Simulation summary

We ran PBEsol ΔSCF on r²SCAN geometries on a Nb atom occupying an In lattice site (Nb_In) in zinc-blende InP (space group F-43m) (charge +2, atom: P with 1 Nb at 2.40 Å and 3 In at 2.66 Å, 2.4 Å from the defect) (remark: such values missed their lab check, which had only other elements; one k-point can split like atoms by about 0.3 eV) and found that its ΔBE(P 2p) vs. defect-free bulk is 0.55 eV.